Task: estimate the LDA result for BBr₃Ca₃N₂ in R32, No. 155 ((0001) in-plane biaxial strain of +1%).
Answer: theoretical E_gap 3.23 eV

Q: What does mBJ give for GeO₆Si₂ in C222, No. 21?
A: The theoretical E_gap is 7.25 eV.